ωB97M-V//ωB97X-D3(BJ) run on the gas-phase dissociation MoO2H(iPr-amd)⁺ (rearranged) → MoO2(iPr-amd) + H⁺, iPr-amd: N,N'-diisopropylacetamidinato (remark: not checked against measurements) finished: dissociation energy at 0 K = 9.65 eV